Simulation summary

Tl3PmCl6 (P21/c), (10-2) surface by r2SCAN+rVV10 → surface formation energy 0.23 J/m2
ScNb3O6 (P6322), neutral Nb vacancy, Nb-rich by r²SCAN → formation enthalpy 3.80 eV
tetragonal Sr3In2O5Cl2 (No. 136) by r2SCAN+rVV10 → average volume per atom 17.1 Å³/atom
rhombohedral Ta3Co16 (No. 146) by r²SCAN → highest magnetic moment on any atom 1.93 Bohr magnetons, net magnetization 1.21 T, absolute DOS spin polarization at EF 54 %, energy gain of the FM state over the most stable alternative spin configuration 89.2 meV per magnetic atom
Ba2Sn3O8 (C2/m), O vacancy by the study of a defect in HSE06 (with r2SCAN's lattice and size correction) → HSE06 donor ionization energy 1.47 eV, HSE06 energy separation between the deepest anion vacancy level and the nearer band edge 1.47 eV
TlSi2O4 (R-3m) by r²SCAN → density 3.94 g/cm³, atomisation energy per atom 5.73 eV/atom, DOS(EF) 0.126 per eV per atom
triclinic Ba5In3HfTa3O18 (No. 2) by G0W0 with spin-orbit coupling → theoretical energy gap 4.63 eV
monoclinic Ba9Ni4Sn5O27 (No. 8) by r²SCAN → compression modulus 113 GPa
monoclinic HgCd4ZnTe2Se4 (No. 5) by r2SCAN+rVV10 → average volume per atom 29.3 Å³/atom
rhombohedral Ba3Al3As5 (No. 167) by HSE → theoretical energy gap 1.95 eV
NaMgF3 (Pm-3m) by r²SCAN → G-modulus 48 GPa, Young's modulus 121 GPa [experiment: NaMgF3 (orthorhombic perovskite): shear modulus 46.7 GPa (298 K, isotropic average)]
triclinic TiO3H4F2 (No. 2) by r2SCAN+rVV10 → average volume per atom 9.3 Å³/atom
monoclinic LiCuZnGeO4 (No. 7) by r²SCAN → magnetic moment per atom 0.00 μB/atom
orthorhombic TlGaO3 (No. 62) by r²SCAN → G-modulus 79 GPa, Young's modulus 207 GPa
tetragonal K2ZnSi4 (No. 115) by HSE → average volume per atom 37.7 Å³/atom
trigonal Ca4Mg3Ag2Cd3As8 (No. 156) by r²SCAN → formation enthalpy -0.80 eV/atom
hexagonal Pd2Ge (P-62m) by r²SCAN → average volume per atom 15.1 Å³/atom
AgPHSF (P21/c), Pd on Ag's site by r2SCAN, against HSE06's band edges → EC − ED 2.32 eV, acceptor level position above Ev 1.26 eV, distance of the deepest charge transition level from the closer band edge 1.26 eV, photon energy at the acceptor emission maximum 1.10 eV, classical energy barrier to non-radiative capture at the defect 0.31 eV
ZrCu5 (F-43m), (110) surface by r²SCAN → surface formation energy 1.88 J/m2
monoclinic Mg3Zn12GeF32 (110) (No. 5) by r2SCAN+rVV10 → surface formation energy 0.66 J/m2
orthorhombic Ta3NbNi2 (No. 42) by r²SCAN → magnetic moment per atom 0.00 μB/atom
rhombohedral Na2Ti5B12 (No. 166) by r2SCAN+rVV10 → magnetic moment per atom 0.00 μB/atom
ZnNi12O6(OH)8F6 (C2/m), face: (2 0 1) by r2SCAN+U, with faces that a learned potential relaxed and DFT didn't → formation energy of a 5 nm nanoparticle from MLIP-relaxed slabs (no DFT relaxation) -1.408 eV/atom
monoclinic Tl2ZnB2O5 (No. 5) by r²SCAN → formation enthalpy -1.87 eV/atom
NiB (Cmcm) by r²SCAN → G-modulus 121 GPa, Young's modulus 317 GPa
trigonal Hf4Zr9N14 (No. 164) by r²SCAN → average surface energy γ_avg of the Wulff particle 0.58 J/m2, surface area fraction of the dominant form on the equilibrium crystal shape 79 %, flatness of the equilibrium crystal habit 6.9, equilibrium crystal shape (ECS) elongation 1, degree of sphericity of the equilibrium crystal habit 0.52, formation energy of a 5 nm nanoparticle -1.772 eV/atom
monoclinic V21C20H (No. 12) by r²SCAN → magnetic moment per atom 0.00 μB/atom
monoclinic Tb6Zr6N11 (No. 12) by r²SCAN (remark: 4f moments left out) → magnetic moment per atom 0.00 μB/atom
monoclinic TiO2 (110) (No. 12), on: cation by r2SCAN+U → cation-site H2O adsorption energy -0.91 eV, cation-site NH3 adsorption energy -1.18 eV, relative energy of adsorption ΔEad(H2O) − ΔEad(NH3) at a surface metal or metalloid ion 0.27 eV
monoclinic LiLaMgAlN3 (No. 12) by HSE → theoretical energy gap 2.90 eV
tetragonal MgCrO4 (No. 82) by r2SCAN0 → formation enthalpy -1.89 eV/atom [experiment: MgCrO4 (phase not stated): formation enthalpy -318.3 kcal/mol]
rhombohedral Tl2Zr4Te5 (No. 160), no spin by r2SCAN+rVV10 → formation enthalpy -0.85 eV/atom